Computed values

Sc₂SiS in R3̄m, rhombohedral
functional: r2SCAN
vibrational contribution to the free energy at 50 K: 43 meV/atom
vibrational contribution to the free energy at 100 K: 42 meV/atom
vibrational contribution to the free energy at 200 K: 30 meV/atom
vibrational contribution to the free energy at 298 K: 9 meV/atom
vibrational contribution to the free energy at 600 K: -98 meV/atom
vibrational contribution to the free energy at 1000 K: -297 meV/atom

Zn₃Se₂S in Cc, monoclinic
functional: r2SCAN
vibrational contribution to the free energy at 50 K: 32 meV/atom
vibrational contribution to the free energy at 100 K: 28 meV/atom
vibrational contribution to the free energy at 200 K: 8 meV/atom
vibrational contribution to the free energy at 298 K: -22 meV/atom
vibrational contribution to the free energy at 600 K: -156 meV/atom
vibrational contribution to the free energy at 1000 K: -394 meV/atom

La2ZnVO6 in P21/c
functional: r2SCAN+U
vibrational contribution to the free energy at 50 K: 56 meV/atom
vibrational contribution to the free energy at 100 K: 54 meV/atom
vibrational contribution to the free energy at 200 K: 43 meV/atom
vibrational contribution to the free energy at 298 K: 24 meV/atom
vibrational contribution to the free energy at 600 K: -73 meV/atom
vibrational contribution to the free energy at 1000 K: -258 meV/atom

EuK₄P₂S₈ in Ibam, orthorhombic
functional: r2SCAN+rVV10
vibrational contribution to the free energy at 50 K: 38 meV/atom
vibrational contribution to the free energy at 100 K: 33 meV/atom
vibrational contribution to the free energy at 200 K: 13 meV/atom
vibrational contribution to the free energy at 298 K: -17 meV/atom
vibrational contribution to the free energy at 600 K: -151 meV/atom
vibrational contribution to the free energy at 1000 K: -386 meV/atom

lutetium orthoniobate (LuNbO₄) in C2/m, monoclinic
functional: r2SCAN
vibrational contribution to the free energy at 50 K: 65 meV/atom
vibrational contribution to the free energy at 100 K: 63 meV/atom
vibrational contribution to the free energy at 200 K: 53 meV/atom
vibrational contribution to the free energy at 298 K: 35 meV/atom
vibrational contribution to the free energy at 600 K: -56 meV/atom
vibrational contribution to the free energy at 1000 K: -233 meV/atom

As2O5 in P41212
functional: r2SCAN
vibrational contribution to the free energy at 50 K: 84 meV/atom
vibrational contribution to the free energy at 100 K: 83 meV/atom
vibrational contribution to the free energy at 200 K: 76 meV/atom
vibrational contribution to the free energy at 298 K: 64 meV/atom
vibrational contribution to the free energy at 600 K: -8 meV/atom
vibrational contribution to the free energy at 1000 K: -155 meV/atom

Mn₃Ba₄O₁₀ in Cmce, orthorhombic
functional: r2SCAN+U
vibrational contribution to the free energy at 50 K: 59 meV/atom
vibrational contribution to the free energy at 100 K: 57 meV/atom
vibrational contribution to the free energy at 200 K: 46 meV/atom
vibrational contribution to the free energy at 298 K: 27 meV/atom
vibrational contribution to the free energy at 600 K: -69 meV/atom
vibrational contribution to the free energy at 1000 K: -253 meV/atom

eta-Ni₃W₃C
functional: r2SCAN
vibrational contribution to the free energy at 50 K: 44 meV/atom
vibrational contribution to the free energy at 100 K: 42 meV/atom
vibrational contribution to the free energy at 200 K: 27 meV/atom
vibrational contribution to the free energy at 298 K: 2 meV/atom
vibrational contribution to the free energy at 600 K: -113 meV/atom
vibrational contribution to the free energy at 1000 K: -323 meV/atom

rubidium beryllium borate fluoride (RbBe₂(BO₃)F₂) in R3̄c, rhombohedral
functional: r2SCAN
vibrational contribution to the free energy at 50 K: 97 meV/atom
vibrational contribution to the free energy at 100 K: 95 meV/atom
vibrational contribution to the free energy at 200 K: 85 meV/atom
vibrational contribution to the free energy at 298 K: 70 meV/atom
vibrational contribution to the free energy at 600 K: -6 meV/atom
vibrational contribution to the free energy at 1000 K: -158 meV/atom

barium trisulfide (BaS₃) in Aea2, orthorhombic
functional: r2SCAN+rVV10
vibrational contribution to the free energy at 50 K: 33 meV/atom
vibrational contribution to the free energy at 100 K: 28 meV/atom
vibrational contribution to the free energy at 200 K: 6 meV/atom
vibrational contribution to the free energy at 298 K: -27 meV/atom
vibrational contribution to the free energy at 600 K: -168 meV/atom
vibrational contribution to the free energy at 1000 K: -415 meV/atom

LiBaP in P63/mmc
functional: r2SCAN+rVV10
vibrational contribution to the free energy at 50 K: 36 meV/atom
vibrational contribution to the free energy at 100 K: 32 meV/atom
vibrational contribution to the free energy at 200 K: 13 meV/atom
vibrational contribution to the free energy at 298 K: -15 meV/atom
vibrational contribution to the free energy at 600 K: -145 meV/atom
vibrational contribution to the free energy at 1000 K: -375 meV/atom

Ta₂Sr₄O₉ in P3̄c1, trigonal
functional: r2SCAN
vibrational contribution to the free energy at 50 K: 58 meV/atom
vibrational contribution to the free energy at 100 K: 55 meV/atom
vibrational contribution to the free energy at 200 K: 43 meV/atom
vibrational contribution to the free energy at 298 K: 23 meV/atom
vibrational contribution to the free energy at 600 K: -77 meV/atom
vibrational contribution to the free energy at 1000 K: -266 meV/atom

CuPSe in Pnma
functional: r2SCAN
vibrational contribution to the free energy at 50 K: 36 meV/atom
vibrational contribution to the free energy at 100 K: 32 meV/atom
vibrational contribution to the free energy at 200 K: 15 meV/atom
vibrational contribution to the free energy at 298 K: -13 meV/atom
vibrational contribution to the free energy at 600 K: -141 meV/atom
vibrational contribution to the free energy at 1000 K: -368 meV/atom

MgHgS2 in R3m
functional: r2SCAN
vibrational contribution to the free energy at 50 K: 35 meV/atom
vibrational contribution to the free energy at 100 K: 29 meV/atom
vibrational contribution to the free energy at 200 K: 8 meV/atom
vibrational contribution to the free energy at 298 K: -23 meV/atom
vibrational contribution to the free energy at 600 K: -161 meV/atom
vibrational contribution to the free energy at 1000 K: -402 meV/atom

Rb₂W₃O₁₂Te in P31c, trigonal
functional: r2SCAN
vibrational contribution to the free energy at 50 K: 65 meV/atom
vibrational contribution to the free energy at 100 K: 62 meV/atom
vibrational contribution to the free energy at 200 K: 48 meV/atom
vibrational contribution to the free energy at 298 K: 27 meV/atom
vibrational contribution to the free energy at 600 K: -75 meV/atom
vibrational contribution to the free energy at 1000 K: -264 meV/atom

SnCdCu₂Te₂S₂ in Fmm2, orthorhombic
functional: r2SCAN+rVV10
vibrational contribution to the free energy at 50 K: 26 meV/atom
vibrational contribution to the free energy at 100 K: 20 meV/atom
vibrational contribution to the free energy at 200 K: -5 meV/atom
vibrational contribution to the free energy at 298 K: -40 meV/atom
vibrational contribution to the free energy at 600 K: -192 meV/atom
vibrational contribution to the free energy at 1000 K: -454 meV/atom